First-principles data

DFT (PBEsol) predicts that Ni4AlSi3 (R3) has an E_form of -0.6 eV/atom.
rev-vdW-DF2 predicts that CaAg2Se2 (P-3m1) has an E_form of -0.8 eV/atom.
r2SCAN meta-GGA predicts that Ca3Cu2O5 (Immm) has an E_form of -2.3 eV/atom.
optB86b-vdW gives NbTe3 (Cmcm) an E_form of -0.4 eV/atom.
r²SCAN+rVV10 predicts that Ba5SbI4 (I4/m) has an E_form of -1.6 eV/atom.
r2SCAN meta-GGA gives NdMg4Ga2 (P4_2/mnm) an E_form of -0.3 eV/atom.
rev-vdW-DF2 gives InAsTe (Pnma) an E_form of -0.1 eV/atom.
r2SCAN meta-GGA predicts that NbV2B6 (P6/mmm) has an E_form of -0.8 eV/atom.